DFT results

Q: What does DFT-PBEsol give for the (001) surface of PdAuSn6Bi2 in P2 (11.7 Å film)?
A: The surface energy is 0.4 J/m^2.

Task: estimate the DFT-PBEsol result for a (11-20)-oriented surface of FeZnTe2 in #164 (4.2 Å film) (remark: doubtful).
Answer: surface energy 0.4 J/m^2

Task: estimate the PET-OMat-S+D3(BJ) (machine-learned potential) result for the (110) surface of YSc3InN5 in I4mm (4.6 Å film).
Answer: surface energy 1.3 J/m^2

Q: What does DFT (LDA) give for a (001)-oriented surface of tin(II) fluoride in #92 (8.5 Å film) (remark: doubtful: it includes the strain energy of another functional's geometry)?
A: The surface energy is 0.4 J/m^2.

Task: estimate the DFT-PBE result for the (110) surface of AuInSn in I4mm (4.7 Å film).
Answer: surface energy 0.4 J/m^2

Q: What does DFT (LDA) give for a (111)-oriented surface of cuprite dicopper oxide (7.3 Å film) (remark: doubtful: it includes the strain energy of another functional's geometry)?
A: The surface energy is 1.1 J/m^2.

Task: estimate the optB88-vdW result for a (0001)-oriented surface of ilmenite-type LN (4.7 Å film) (remark: doubtful: it includes the strain energy of another functional's geometry).
Answer: surface energy 0.6 J/m^2

Task: estimate the AM05 result for a (001)-oriented surface of MoW2Si6 in #21 (19.9 Å film) (remark: doubtful: it includes the strain energy of another functional's geometry).
Answer: surface energy 2.4 J/m^2

Q: What does LDA (VWN) give for a (110)-oriented surface of FeRu in #221 (10.5 Å film) (remark: doubtful: it includes the strain energy of another functional's geometry)?
A: The surface energy is 3.0 J/m^2.

Q: What does revPBE give for a (010)-oriented surface of AgAu in #59 (10.1 Å film) (remark: doubtful: it includes the strain energy of another functional's geometry)?
A: The surface energy is 0.6 J/m^2.

As measured, K (Im-3m) has a mean surface energy of 0.12 J/m².
Q: What does DFT-PBE give for the (111) surface of K in Im-3m (13.6 Å film)?
A: The surface energy is 0.1 J/m^2.

Q: What does PET-OMat-S (machine-learned potential) give for a (001)-oriented surface of Ni2Pt in #71 (15.5 Å film)?
A: The surface energy is 2.0 J/m^2.

Q: What does LDA (VWN) give for the (001) surface of TaNi3 in Pmmn (13.5 Å film) (remark: doubtful: it includes the strain energy of another functional's geometry)?
A: The surface energy is 3.0 J/m^2.

Q: What does MACE-MPA-0 (machine-learned potential) give for a (001)-oriented surface of fcc iridium (3.8 Å film)?
A: The surface energy is 2.7 J/m^2.

Task: estimate the PBE+D3(BJ) result for a (100)-oriented surface of Sn2CuAu in #58 (10.5 Å film) (remark: doubtful: it includes the strain energy of another functional's geometry).
Answer: surface energy 1.3 J/m^2

Q: What does PET-OMat-S (machine-learned potential) give for the (11-20) surface of Cd5STe4 in R3m (6.8 Å film)?
A: The surface energy is 0.2 J/m^2.

Q: What does PBEsol+U give for a (001)-oriented surface of TiHfMgO5 in #12 (10.1 Å film) (remark: doubtful: it includes the strain energy of another functional's geometry)?
A: The surface energy is 1.8 J/m^2.

Task: estimate the SevenNet-l3i5 (machine-learned potential) result for the (11-20) surface of ScInO3 in R3c (5.4 Å film).
Answer: surface energy 1.2 J/m^2

Q: What does optB86b-vdW give for a (001)-oriented surface of rock-salt zirconium mononitride in #225 (6.8 Å film) (remark: doubtful: it includes the strain energy of another functional's geometry)?
A: The surface energy is 1.8 J/m^2.

Task: estimate the DFT-r2SCAN result for a (11-20)-oriented surface of Mg3SSe2 in #156 (8.3 Å film).
Answer: surface energy 0.6 J/m^2

Q: What does PET-OMAD-S (machine-learned potential) give for a (110)-oriented surface of chalcopyrite CuBS2 (5.3 Å film)?
A: The surface energy is 0.4 J/m^2.

Q: What does MACE-MPA-0 (machine-learned potential) give for a (100)-oriented surface of hafnium titanate in #12 (12.2 Å film)?
A: The surface energy is 1.5 J/m^2.

Q: What does DFT-PBE give for a (11-20)-oriented surface of O3-lithium cobaltate (5.6 Å film) (remark: doubtful: it includes the strain energy of another functional's geometry)?
A: The surface energy is 2.1 J/m^2.

Q: What does DFT-PBEsol give for a (010)-oriented surface of GeSc2SeTe3 in #44 (5.8 Å film)?
A: The surface energy is 0.3 J/m^2.